Simulation summary

We ran LDA on trigonal WVN$_2$ in P$\bar{3}$m1, No. 164 (remark: doubtful: it includes the strain energy of another functional's geometry) and found that its E$_f$ is -1.1 eV/atom.
When a sheet of NbWS2Se2 (+1.5% biaxial strain in its plane) is calculated with GGA-PBE, the electronic density of states near the Fermi level (within about 0.2 eV) is 0.549 states/eV per atom.
When Cd2AsBr in #160 is calculated with PBE0, the computed direct band gap is 0.302 eV.
We ran MACE-MPA-0 (machine-learned potential) on orthorhombic Ti$_2$CO$_6$ in C222, No. 21 and found that its minimum optical phonon frequency ω$_{min}$ at the Γ point (imaginary modes negative) is -98.50 cm⁻¹.
When a free-standing 2D crystal of Zr$_2$S$_3$Se is calculated with GGA-PBE, the computed E$_{gap}$ is 0.6 eV.
When monoclinic Pd$_2$GeSi in P2$_1$, No. 4 (+3% biaxial strain in the (100) plane) is calculated with PET-OMAD-S (machine-learned potential), the average volume per atom is 15 Å³ per atom.
When rhombohedral Zn$_4$MgO$_5$ in R3m, No. 160 is calculated with GGA-PBE, the average volume per atom is 12 Å³ per atom.
We ran rev-vdW-DF2 on trigonal Sn$_3$TiS$_7$Se in P3m1, No. 156 (-4.5% uniaxial strain along [11-20]) and found that its c lattice constant is 23.86 Å, its theoretical density is 4.442 g cm⁻³, its average nearest-neighbor distance is 2.532 Å, its minimum distance from Ti to its nearest neighbors is 2.422 Å, its longest center-to-vertex distance in the Ti coordination polyhedron is 2.557 Å and its mean strain normal to the load axis is 1.071 %.
When TiReS3Te in P3m1 is calculated with GGA-PBE, the electronic density of states near the Fermi level (within about 0.2 eV) is 0.822 states/eV per atom.
When tetragonal TiHf$_3$O$_8$ in P$\bar{4}$m2, No. 115 (at 12 GPa) is calculated with GW (G0W0@PBE), the computed E$_{gap}$ is 4.1 eV.
When ZrO2 in P42/nmc is calculated with GW (G0W0@PBE), the computed E$_{gap}$ is 5.6 eV. In experiments on ZrO2 (P42/nmc), the band gap is 5.8 eV (tetragonal).
When ZrCd2 in P63/mmc is calculated with SevenNet-l3i5 (machine-learned potential), the average volume per atom is 22 Å³ per atom.